{"compound": "ZrCuSiP", "space_group": "No. 129", "system": "neutral P-on-Si antisite, 32-site supercell", "method": "LDA", "remark": "doubtful", "density of states within about 0.4 eV of the Fermi level [states/eV per atom]": 0.220}
{"compound": "Pt2Sn3", "space_group": "No. 194", "system": "Ru on the Sn site (10-fold site), 5.56% Ru-doped", "method": "GGA-PBEsol", "density of states within about 0.4 eV of the Fermi level [states/eV per atom]": 0.427}
{"compound": "ThPtAl", "space_group": "No. 157", "system": "neutral missing Pt atom (9-fold site), 54-site supercell", "method": "r2SCAN+SOC", "density of states within about 0.4 eV of the Fermi level [states/eV per atom]": 0.471}
{"compound": "CuIn", "space_group": "No. 12", "method": "r2SCAN+SOC", "density of states within about 0.4 eV of the Fermi level [states/eV per atom]": 0.227}
{"compound": "Ti4TaRu3Cu2", "space_group": "No. 8", "system": "neutral Ta-on-Ti antisite (site 4 of 4), 30-site supercell", "method": "r2SCAN+SOC", "density of states within about 0.4 eV of the Fermi level [states/eV per atom]": 0.598}
{"compound": "Cr3GaC2", "space_group": "No. 194", "system": "neutral missing C atom, 48-site supercell", "method": "BEEF-vdW", "remark": "doubtful", "density of states within about 0.4 eV of the Fermi level [states/eV per atom]": 0.885, "spin polarisation near the Fermi level [%]": 22.90, "net spin moment of the cell [μB]": 25.59, "largest spin moment on one atom [μB]": 1.613}
{"compound": "Zr2Ti2Se5Te3", "space_group": "No. 1", "system": "neutral missing Zr atom (next to 4 Se and 2 Te), 36-site supercell", "method": "HSE12s", "density of states within about 0.4 eV of the Fermi level [states/eV per atom]": 0.233}
{"compound": "Zr4AsSeS4", "space_group": "Cm", "method": "GGA-PBEsol", "density of states within about 0.4 eV of the Fermi level [states/eV per atom]": 0.402, "energy of mixing from Zr4AsSe5 and Zr4AsS5 in the C2/m structure [meV/atom]": -7.472}